## Mg₃Pd₂Cu (space group P4/mmm, no. 123)
vdW-DF2 results
electronic density of states near the Fermi level (within about 0.2 eV): 0.380 states/eV per atom

## MgZnSi2As4 (space group I-4)
rev-vdW-DF2 results
average volume per atom: 22.9 Å^3/atom

## Mg3TiAg4 (space group P4/mmm)
MACE-MPA-0 (machine-learned potential) results
incompressibility: 63 GPa

## CsAlTe₂ (space group C2/c, no. 15)
r²SCAN results
direction-averaged hole mass mh (harmonic mean): 0.980 m_e
highest Γ-point phonon frequency of the simulation cell: 358.6 cm^-1

## TiSn₂SSe₅ (space group P3m1, no. 156)
r2SCAN+rVV10 results
remark: doubtful: the gap is so narrow that the bands may be inverted
direction-averaged hole mass mh (harmonic mean): 0.174 m_e

## Zn3CdSe4 (space group Amm2)
SevenNet-0 (machine-learned potential) results
average volume per atom: 26.4 Å^3/atom

## NiAl7 (space group Fm-3m)
PBEsol results
Hill-averaged shear modulus GH: 55.70 GPa
Young's modulus (Voigt–Reuss–Hill average): 141.5 GPa
elastic modulus C11: 201.5 GPa
elastic modulus C12: 53.36 GPa
elastic modulus C44: 45.97 GPa
Poisson's ratio (Hill): 0.270

## Hg₂SbI₂ (space group P1̄, no. 2)
r2SCAN+D3(BJ) results
remark: without LO-TO splitting
highest phonon wavenumber at q = 0 (without LO–TO splitting): 179 cm^-1

## columbium (Nb), uniaxial strain ε = -0.75% along [001]
HSE06 results
electronic density of states near the Fermi level (within about 0.2 eV): 1.241 states/eV per atom
mean Fermi velocity ⟨vF⟩: 6.752 10⁵ m/s

## Ba₄P₂ClBr (space group P2/m, no. 10)
PBEsol results
calculated electronic band gap: 1.05 eV

## LiThNTe (space group R3̄m, no. 166)
optPBE-vdW results
remark: without LO-TO splitting
highest phonon wavenumber at q = 0 (without LO–TO splitting): 549 cm^-1

## FrTl2TaO4 (space group I-42m)
HSE06 results
remark: without LO-TO splitting
highest phonon wavenumber at q = 0 (without LO–TO splitting): 836 cm^-1